| Compound | Space group | System | Functional | Single-atom carbon binding energy in the host [eV] | Relaxation volume of one C interstitial [Å^3] | M_tot(host cell + one C atom) − M_tot(host cell) [μ_B] |
|---|---|---|---|---|---|---|
| Fe8Pt | I4/mmm | carbon interstitial defect (C_i) | r²SCAN | -0.84 | 6.5 | -0.89 |